Computed values

dissociation of adsorbed SiH$_{2}$Cl$_{2}$ into adsorbed SiHCl$_{2}$ and adsorbed H on Si-terminated MnP-type RhSi(011) (axes b < a < c) precovered with 12.6 Si atoms/nm², surface cell area 1.58 nm²
functional: r²SCAN+rVV10//rev-vdW-DF2
remark: the same calculation in rev-vdW-DF2 missed its lab check on clean surfaces' barriers; the search may have missed a lower arrangement of the layer; it binds differently on the clean surface
difference in gas-referenced transition-state energy between the covered and clean surfaces (covered − clean): 0.56 eV

shorted capacitor of wurtzite Al0.67Sc0.33N (0001) on Al(111) and under Ru(0001), 8 cation planes thick, ordered alloy with zigzag chains of the rarer cation, fcc Al and hcp Ru strained to fit the film, abrupt single-domain model, polarized toward the top interface
functional: LDA on r²SCAN+rVV10 geometries
remark: not checked against measurements; an electrode reconstructed
out-of-plane electric field in the film (negative when opposite to the polarization): 4.0 MV/cm

Ca-Ti co-doped h-BN-like AlN (8.33% Ca, 8.33% Ti of cation sites), constrained to be planar, lattice-matched in plane to wurtzite (0001), biaxially strained by -2%, one SQS supercell (Al$_{40}$Ca$_{4}$Ti$_{4}$N$_{48}$)
functional: r²SCAN+rVV10
cell volume per cation: 19.32 Å3
axial ratio: 1.474
half the trace of the in-plane stress tensor (tensile positive): -44.3 GPa

amorphous InGaZnO4 (cooled at 270 K/ps), O atom (neighbours In at 2.05 Å (which has 5 O), In at 2.08 Å (6 O), In at 2.12 Å (6 O); 3.73 Å from the defect) at an O vacancy (charge 0; the missing O was bonded to 2 In and 1 Ga; nearest metals Ga at 1.1 Å, In at 2.0 Å, In at 3.0 Å, Zn at 3.2 Å and In at 3.6 Å), 1 eV broadening, energy scale calibrated to ZnO's measured peak
functional: LAK with a full core hole on r²SCAN geometries
remark: such values missed their lab check; a learned potential made the glass; includes a lasting rearrangement of the glass
X-ray absorption onset E$_{onset}$ at the O K edge (0.25 Mb criterion): 530.98 eV
O K-edge XAS centroid (528–548 eV): 538.44 eV
location of the 1st of 4 maxima in the O K-edge absorption cross-section: 532.5 eV
photon energy of O K-edge absorption peak 2 of 4: 538.2 eV
O K-edge XAS peak energy E$_{peak}$ (3rd of 4): 539.9 eV
energy of the 4th of 4 peaks in the oxygen K-edge X-ray absorption spectrum: 545.4 eV